First-principles data

Ir(C2H4)Cp adsorbed on Ir(211) precovered with 4.4 CO per nm², 1.82 nm² cell
functional: r²SCAN+rVV10//rev-vdW-DF2
remark: the same calculation in rev-vdW-DF2 missed its lab check on clean surfaces; the clean surface's cell may differ in width
ΔΔE_ads vs. clean surface (positive = weaker binding): 0.38 eV

Ni(CH2CHCH2)Cp adsorbed on Ni/Si-terminated NiSi(111) precovered with 5.2 Cl per nm², A = 1.16 nm²
functional: RPBE//rev-vdW-DF2
remark: the same calculation in rev-vdW-DF2 missed its lab check on clean surfaces; the search may have missed a lower arrangement of the layer; it binds differently on the clean surface
ΔΔE_ads vs. clean surface (positive = weaker binding): 0.85 eV

adsorbed RhH(PF3)4 on Rh(111) with preadsorbed CO at 5.7 per nm², A = 1.57 nm²
functional: optB88-vdW//rev-vdW-DF2
remark: the same calculation in rev-vdW-DF2 missed its lab check on clean surfaces; it binds differently on the clean surface
ΔΔE_ads vs. clean surface (positive = weaker binding): -0.04 eV

Ru(acac)2(CO)2 adsorbed on Ru(10-15) precovered with 5.9 O per nm², 1.69 nm² cell, acac: acetylacetonate
functional: RPBE//rev-vdW-DF2
remark: the same calculation in rev-vdW-DF2 missed its lab check on clean surfaces; the layer rearranges into a higher form than its reference, and a lower one may exist; an adsorbed state may be short-lived; the search may have missed a lower arrangement of the layer
ΔΔE_ads vs. clean surface (positive = weaker binding): 2.01 eV

SiHCl3 adsorbed on F-precovered (11.7 nm⁻²) Si-terminated NbSi2(10-12), A = 1.53 nm²
functional: optB88-vdW//rev-vdW-DF2
remark: the same calculation in rev-vdW-DF2 missed its lab check on clean surfaces; the surface itself rearranges; the layer rearranges into a lower form than its reference; an adsorbed state may be short-lived; may include a further rebuilding of the surface
ΔΔE_ads vs. clean surface (positive = weaker binding): 0.00 eV

CH3CH2I adsorbed on Mo(110) precovered with 1.1 PhMe per nm², A = 1.75 nm²
functional: optB88-vdW//rev-vdW-DF2
remark: the same calculation in rev-vdW-DF2 missed its lab check on clean surfaces; the clean surface's cell may differ in width
ΔΔE_ads vs. clean surface (positive = weaker binding): 0.08 eV

SiH3N(CH3)2 on Co/Si-terminated CoSi(100) in the presence of preadsorbed silicon (13.7 × 10¹⁴ atoms/cm²), A = 1.17 nm²
functional: rev-vdW-DF2
remark: this method missed its lab check on clean surfaces; an adsorbed state may be short-lived; it may split as it lands; it binds differently on the clean surface
ΔΔE_ads vs. clean surface (positive = weaker binding): 1.08 eV

AlCl3 adsorbed on Al-terminated Al3Ta(110) precovered with 8.6 F per nm², 1.4 nm² cell
functional: r²SCAN+rVV10//rev-vdW-DF2
remark: the same calculation in rev-vdW-DF2 missed its lab check on clean surfaces; the surface itself rearranges; it binds differently on the clean surface
ΔΔE_ads vs. clean surface (positive = weaker binding): 1.01 eV

AlCl3 adsorbed on Al-terminated θ-CuAl2(001) precovered with 2.2 dmap per nm², 1.83 nm² cell, dmap: 1-dimethylamino-2-propoxide
functional: rev-vdW-DF2
remark: this method missed its lab check on clean surfaces; the surface itself rearranges; the layer rearranges into a higher form than its reference, and a lower one may exist; the clean surface's cell may differ in width
ΔΔE_ads vs. clean surface (positive = weaker binding): -0.17 eV

Si2H6 adsorbed on Si-terminated MnP-type RhSi(011) (axes b < a < c) precovered with 4.4 CH2CHCH2 per nm², A = 1.58 nm²
functional: RPBE//rev-vdW-DF2
remark: the same calculation in rev-vdW-DF2 missed its lab check on clean surfaces; an adsorbed state may be short-lived; it binds differently on the clean surface
ΔΔE_ads vs. clean surface (positive = weaker binding): 0.09 eV

IrCl3 adsorbed on Si-terminated IrSi(011) (axes b < a < c) precovered with 3.8 N(CH3)2 per nm², A = 1.57 nm²
functional: RPBE//rev-vdW-DF2
remark: the same calculation in rev-vdW-DF2 missed its lab check on clean surfaces; the layer rearranges into a higher form than its reference, and a lower one may exist; an adsorbed state may be short-lived; it may split as it lands; a bond is so stretched that an adsorbate may be little more than its pieces
ΔΔE_ads vs. clean surface (positive = weaker binding): 1.31 eV

SiH2Cl2 adsorbed on Si-terminated C54-TiSi2(111) precovered with 3.9 (Cp) per nm², 1.82 nm² cell
functional: RPBE//rev-vdW-DF2
remark: the same calculation in rev-vdW-DF2 missed its lab check on clean surfaces; an adsorbed state may be short-lived; the layer has a lower arrangement that the search missed; the clean surface's cell may differ in width; it binds differently on the clean surface
ΔΔE_ads vs. clean surface (positive = weaker binding): -0.14 eV

adsorbed CO2 on the Ni-terminated δ-phase Ni2Si(100) slab (lattice parameters b < a < c) with a preadsorbed CO coverage of 5.7 nm⁻², A = 1.05 nm²
functional: optB88-vdW//rev-vdW-DF2
remark: the same calculation in rev-vdW-DF2 missed its lab check on clean surfaces; it binds differently on the clean surface
ΔΔE_ads vs. clean surface (positive = weaker binding): 0.03 eV

CH3N(CH3)CH2C(CH3)O on Al/Ni-terminated NiAl(110) with 2.4 dmap nm⁻² preadsorbed, 1.64 nm² cell, dmap: 1-dimethylamino-2-propoxide
functional: RPBE//rev-vdW-DF2
remark: the same calculation in rev-vdW-DF2 missed its lab check on clean surfaces; the layer has a lower arrangement that the search missed; the clean surface's cell may differ in width; it binds differently on the clean surface
ΔΔE_ads vs. clean surface (positive = weaker binding): -0.14 eV

atomic H adsorbed on Si-terminated CoSi2(111) precovered with 1.3 iPr-amd per nm², 1.49 nm² cell, iPr-amd: N,N'-diisopropylacetamidinate
functional: optB88-vdW//rev-vdW-DF2
remark: the same calculation in rev-vdW-DF2 missed its lab check on clean surfaces; the clean surface's cell may differ in width
ΔΔE_ads vs. clean surface (positive = weaker binding): 0.00 eV

Co(CO)3(NO)* on Al/Co-terminated CoAl(110) precovered with 4.4 H*/nm², A = 0.91 nm²
functional: r²SCAN+rVV10//rev-vdW-DF2
remark: the same calculation in rev-vdW-DF2 missed its lab check on clean surfaces; an adsorbed state may be short-lived; the slab's lower magnetic state isn't used
ΔΔE_ads vs. clean surface (positive = weaker binding): -0.22 eV